DFT results

r2SCAN meta-GGA gives P at the C position (P_C) (next to 2 Hf and 4 Ta) in C2 Hf1 Ta1 (#123) (1 in every 16 substituted) an a-axis length of 3.249 angstrom, a c of 4.568 angstrom, an average distance from the dopant site to its 6 nearest neighbors of 2.446 angstrom and a ΔV/V (per-atom volumes) of 2.941 %. DFT (PBEsol) gives N at the O position (N_O) (site 3 of 4) in Mg1 O4 Zn3 (#6) (doped with 25% nitrogen) an a-axis length of 5.256 angstrom, a unit-cell edge length b of 3.179 angstrom, a c of 5.680 angstrom, an average distance from the dopant site to its 4 nearest neighbors of 1.979 angstrom and a ΔV/V (per-atom volumes) of 0.051 %. DFT (PBEsol) predicts that γ-MoC (P-6m2) has an a-axis length of 2.893 angstrom and a c of 2.808 angstrom. Measurements on MoC (P-6m2) find a = 2.9, c = 2.82 Å (γ, WC type, phase in sintered diamond-Mo composite, X-ray diffraction). DFT (PBEsol) gives Pd substituting for Pt (next to 2 Au and 10 Pt) in Pt7Au (Fm-3m) (14.3% Pd) an a-axis length of 7.861 angstrom, an average distance from the dopant site to its 12 nearest neighbors of 2.779 angstrom and a ΔV/V (per-atom volumes) of -0.479 %. DFT (PBE) gives Rb at the Ba position (Rb_Ba) in Al8 Ba1 Ca1 (#65) (1 in every 4 substituted) an a-axis length of 6.292 angstrom, a unit-cell edge length b of 11.36 angstrom, a c of 6.291 angstrom, an average distance from the dopant site to its 16 nearest neighbors of 3.512 angstrom and a ΔV/V (per-atom volumes) of -0.020 %. DFT (PBE) gives Ru2Al3 (I4/mmm) an a-axis length of 3.101 angstrom and a c of 14.34 angstrom. DFT (PBEsol) gives O at the C position (O_C) in C1 Cr1 N2 Ti2 (#164) (1 in every 4 substituted) an a-axis length of 2.992 angstrom, a c of 7.085 angstrom, an average distance from the dopant site to its 6 nearest neighbors of 2.177 angstrom and a ΔV/V (per-atom volumes) of -0.564 %. DFT (PBEsol) predicts that Pb at the In position (Pb_In) (site 2 of 4) in Al1 Ga3 In4 N8 (#8) (1 in every 8 substituted) has an a-axis length of 12.38 angstrom, a unit-cell edge length b of 3.343 angstrom, a c of 11.71 angstrom, an average distance from the dopant site to its 4 nearest neighbors of 2.254 angstrom and a ΔV/V (per-atom volumes) of 1.409 %.